Computed values

Q: What does HSE06 on r2SCAN geometries give for an O atom (bonded to 3 In and 1 Ga at 1.89 to 2.26 Å) in a-InGaZnO4 (low density, 5.24 g/cc) (defect-free, quenched sample 6) (remark: such values missed their lab check; a learned potential made the glass)?
A: The electric quadrupole coupling constant C_Q of the O-17 nucleus is -2.47 MHz.